First-principles data

r2SCAN gives Ni₂CrB₄ (Immm, #71) (remark: metallic, and in good metals electrons carry most of the heat) a bulk over shear modulus of 1.69, a longitudinal sound speed of 8.47 km/s, a transverse sound speed of 4.87 km/s, a mean sound speed of 5.41 km/s, a Debye temperature of 811 K and a minimum lattice thermal conductivity of 2.6 W/(m K).
r²SCAN+rVV10 gives Sn₂Rb₆S₇ (P2₁2₁2₁, #19) a bulk over shear modulus of 2.18, a longitudinal sound speed of 3.10 km/s, a transverse sound speed of 1.65 km/s, a mean sound speed of 1.85 km/s, a Debye temperature of 172 K and a minimum lattice thermal conductivity of 0.35 W/(m K).
r2SCAN predicts that Na₂AsH (I4mm, #107) has a bulk over shear modulus of 1.83, a longitudinal sound speed of 3.95 km/s, a transverse sound speed of 2.22 km/s, a mean sound speed of 2.47 km/s, a Debye temperature of 264 K and a minimum lattice thermal conductivity of 0.60 W/(m K).
r2SCAN gives orthorhombic PbBaO₃ a bulk over shear modulus of 2.86, a longitudinal sound speed of 4.58 km/s, a transverse sound speed of 2.24 km/s, a mean sound speed of 2.51 km/s, a Debye temperature of 298 K and a minimum lattice thermal conductivity of 0.80 W/(m K). When PbBaO3 (phase not stated) is measured, the Debye temperature is 166 K (oxygen-deficient, n-type).
r²SCAN+rVV10 predicts that ordered Sn₀.₅Ge₀.₅S₂ (C2/m, #12) has a bulk over shear modulus of 1.57, a longitudinal sound speed of 4.15 km/s, a transverse sound speed of 2.43 km/s, a mean sound speed of 2.70 km/s, a Debye temperature of 289 K and a minimum lattice thermal conductivity of 0.65 W/(m K).
r2SCAN predicts that IrMoTa₂ (Fm3̄m, #225) (remark: metallic, and in good metals electrons carry most of the heat) has a bulk over shear modulus of 2.22, a longitudinal sound speed of 5.11 km/s, a transverse sound speed of 2.71 km/s, a mean sound speed of 3.03 km/s, a Debye temperature of 356 K and a minimum lattice thermal conductivity of 0.91 W/(m K).
r²SCAN+U predicts that VSnF₄ (C2/c, #15) has a bulk over shear modulus of 2.71, a longitudinal sound speed of 4.33 km/s, a transverse sound speed of 2.15 km/s, a mean sound speed of 2.42 km/s, a Debye temperature of 294 K and a minimum lattice thermal conductivity of 0.80 W/(m K).
r²SCAN+rVV10 predicts that Mn₂TeS₆ (C2/m, #12) has a bulk over shear modulus of 1.77, a longitudinal sound speed of 4.01 km/s, a transverse sound speed of 2.28 km/s, a mean sound speed of 2.53 km/s, a Debye temperature of 275 K and a minimum lattice thermal conductivity of 0.63 W/(m K).
r2SCAN gives In₂ZnSr₅ (Pbam, #55) (remark: metallic, and in good metals electrons carry most of the heat) a bulk over shear modulus of 1.35, a longitudinal sound speed of 3.30 km/s, a transverse sound speed of 2.02 km/s, a mean sound speed of 2.23 km/s, a Debye temperature of 200 K and a minimum lattice thermal conductivity of 0.37 W/(m K).
r2SCAN predicts that pseudowollastonite-type SrGeO₃ (C2/c, #15) has a bulk over shear modulus of 1.85, a longitudinal sound speed of 5.31 km/s, a transverse sound speed of 2.97 km/s, a mean sound speed of 3.31 km/s, a Debye temperature of 391 K and a minimum lattice thermal conductivity of 0.99 W/(m K).
r²SCAN+rVV10 predicts that La3GeI3 (I4132) (remark: metallic, and in good metals electrons carry most of the heat) has a bulk over shear modulus of 1.76, a longitudinal sound speed of 3.27 km/s, a transverse sound speed of 1.86 km/s, a mean sound speed of 2.07 km/s, a Debye temperature of 186 K and a minimum lattice thermal conductivity of 0.36 W/(m K).
r2SCAN gives Sc2Cu4As5 (I4/mmm) (remark: metallic, and in good metals electrons carry most of the heat) a bulk over shear modulus of 2.31, a longitudinal sound speed of 4.97 km/s, a transverse sound speed of 2.60 km/s, a mean sound speed of 2.91 km/s, a Debye temperature of 341 K and a minimum lattice thermal conductivity of 0.88 W/(m K).
r2SCAN predicts that rock-salt AgBr has a bulk over shear modulus of 4.50, a longitudinal sound speed of 3.03 km/s, a transverse sound speed of 1.25 km/s, a mean sound speed of 1.42 km/s, a Debye temperature of 146 K and a minimum lattice thermal conductivity of 0.37 W/(m K). As measured, it has a longitudinal speed of sound of 2.9 km/s and a Debye temperature of 140 K (calorimetric, fit at T near theta/2).
r2SCAN predicts that Ta2NbSe4 (C2/m) (remark: metallic, and in good metals electrons carry most of the heat) has a bulk over shear modulus of 1.64, a longitudinal sound speed of 4.35 km/s, a transverse sound speed of 2.53 km/s, a mean sound speed of 2.80 km/s, a Debye temperature of 306 K and a minimum lattice thermal conductivity of 0.70 W/(m K).
r2SCAN gives Sc₄BSeS₂ (I4̄m2, #119) (remark: metallic, and in good metals electrons carry most of the heat) a bulk over shear modulus of 1.38, a longitudinal sound speed of 7.02 km/s, a transverse sound speed of 4.26 km/s, a mean sound speed of 4.71 km/s, a Debye temperature of 537 K and a minimum lattice thermal conductivity of 1.3 W/(m K).
r2SCAN gives VTaBaO₆ (P3, #143) a bulk over shear modulus of 2.41, a longitudinal sound speed of 4.95 km/s, a transverse sound speed of 2.56 km/s, a mean sound speed of 2.86 km/s, a Debye temperature of 347 K and a minimum lattice thermal conductivity of 0.93 W/(m K).
r2SCAN gives HfMg₂O₄ (C2/m, #12) a bulk over shear modulus of 2.21, a longitudinal sound speed of 6.51 km/s, a transverse sound speed of 3.46 km/s, a mean sound speed of 3.87 km/s, a Debye temperature of 493 K and a minimum lattice thermal conductivity of 1.4 W/(m K).
r²SCAN+rVV10 gives CrSnV3Te8 (R3m) (remark: metallic, and in good metals electrons carry most of the heat) a bulk over shear modulus of 1.96, a longitudinal sound speed of 3.47 km/s, a transverse sound speed of 1.91 km/s, a mean sound speed of 2.13 km/s, a Debye temperature of 209 K and a minimum lattice thermal conductivity of 0.44 W/(m K).
r2SCAN predicts that Al₅ZnTi₄ (P4/m, #83) (remark: metallic, and in good metals electrons carry most of the heat) has a bulk over shear modulus of 1.39, a longitudinal sound speed of 7.49 km/s, a transverse sound speed of 4.54 km/s, a mean sound speed of 5.01 km/s, a Debye temperature of 595 K and a minimum lattice thermal conductivity of 1.5 W/(m K).
r2SCAN predicts that Ca6Pt5Ag (Cmmm) (remark: metallic, and in good metals electrons carry most of the heat) has a bulk over shear modulus of 2.30, a longitudinal sound speed of 3.64 km/s, a transverse sound speed of 1.91 km/s, a mean sound speed of 2.14 km/s, a Debye temperature of 229 K and a minimum lattice thermal conductivity of 0.54 W/(m K).
r2SCAN gives anti-ThCr2Si2-type Er2BiO2 (I4/mmm) (remark: metallic, and in good metals electrons carry most of the heat) a bulk over shear modulus of 2.11, a longitudinal sound speed of 3.66 km/s, a transverse sound speed of 1.97 km/s, a mean sound speed of 2.20 km/s, a Debye temperature of 244 K and a minimum lattice thermal conductivity of 0.58 W/(m K).
r2SCAN gives ZrSc₂CaO₆ (R3, #146) a bulk over shear modulus of 2.15, a longitudinal sound speed of 7.91 km/s, a transverse sound speed of 4.24 km/s, a mean sound speed of 4.74 km/s, a Debye temperature of 607 K and a minimum lattice thermal conductivity of 1.7 W/(m K).
r2SCAN predicts that Al₆Ru₅Fe (Immm, #71) (remark: metallic, and in good metals electrons carry most of the heat) has a bulk over shear modulus of 1.69, a longitudinal sound speed of 6.92 km/s, a transverse sound speed of 3.98 km/s, a mean sound speed of 4.42 km/s, a Debye temperature of 555 K and a minimum lattice thermal conductivity of 1.5 W/(m K).
r2SCAN predicts that Y2Ti2O5Se2 (I4/mmm) has a bulk over shear modulus of 1.48, a longitudinal sound speed of 5.53 km/s, a transverse sound speed of 3.30 km/s, a mean sound speed of 3.65 km/s, a Debye temperature of 433 K and a minimum lattice thermal conductivity of 1.1 W/(m K).
r²SCAN+rVV10 gives Ba5Bi2O2 (C2/m) a bulk over shear modulus of 2.05, a longitudinal sound speed of 2.84 km/s, a transverse sound speed of 1.54 km/s, a mean sound speed of 1.72 km/s, a Debye temperature of 158 K and a minimum lattice thermal conductivity of 0.31 W/(m K).
r²SCAN+U gives TaTi₂O₆ (C2/m, #12) a bulk over shear modulus of 1.80, a longitudinal sound speed of 8.18 km/s, a transverse sound speed of 4.62 km/s, a mean sound speed of 5.14 km/s, a Debye temperature of 695 K and a minimum lattice thermal conductivity of 2.0 W/(m K).
r²SCAN+rVV10 gives AuSbTe (C2/c, #15) a bulk over shear modulus of 1.51, a longitudinal sound speed of 2.81 km/s, a transverse sound speed of 1.67 km/s, a mean sound speed of 1.85 km/s, a Debye temperature of 183 K and a minimum lattice thermal conductivity of 0.38 W/(m K).
r²SCAN+rVV10 gives BiIn₂Zn (P4/mmm, #123) (remark: metallic, and in good metals electrons carry most of the heat) a bulk over shear modulus of 5.59, a longitudinal sound speed of 2.71 km/s, a transverse sound speed of 1.03 km/s, a mean sound speed of 1.17 km/s, a Debye temperature of 120 K and a minimum lattice thermal conductivity of 0.31 W/(m K).
r2SCAN predicts that Nb₃Sc₁₁O₂₄ (P1, #1) has a bulk over shear modulus of 2.36, a longitudinal sound speed of 8.00 km/s, a transverse sound speed of 4.17 km/s, a mean sound speed of 4.66 km/s, a Debye temperature of 618 K and a minimum lattice thermal conductivity of 1.8 W/(m K).
r2SCAN predicts that Ag₃BaSi₂ (C2/m, #12) (remark: metallic, and in good metals electrons carry most of the heat) has a bulk over shear modulus of 2.39, a longitudinal sound speed of 3.97 km/s, a transverse sound speed of 2.06 km/s, a mean sound speed of 2.30 km/s, a Debye temperature of 247 K and a minimum lattice thermal conductivity of 0.58 W/(m K).
r²SCAN+rVV10 predicts that C₁₆H₂₆Cl₂N₂O₁₆ (P1̄, #2) has a bulk over shear modulus of 2.69, a longitudinal sound speed of 4.24 km/s, a transverse sound speed of 2.11 km/s, a mean sound speed of 2.37 km/s, a Debye temperature of 342 K and a minimum lattice thermal conductivity of 1.1 W/(m K).
r2SCAN predicts that LaInP₂O₈ (P3̄, #147) has a bulk over shear modulus of 1.23, a longitudinal sound speed of 4.80 km/s, a transverse sound speed of 3.00 km/s, a mean sound speed of 3.30 km/s, a Debye temperature of 418 K and a minimum lattice thermal conductivity of 1.1 W/(m K).